First-principles data

Crystal; Symmetry; Functional; Ratio of absorption cross-section to particle volume for a small sphere suspended in water at wavelengths of 400 to 700 nm [μm²/μm³]; Ratio of absorption cross-section to particle volume for a small sphere suspended in water at wavelengths of 700 to 1350 nm [μm²/μm³]
Se₂SnTe₃Y₆; C2/m, #12; r2SCAN+rVV10; 19; 17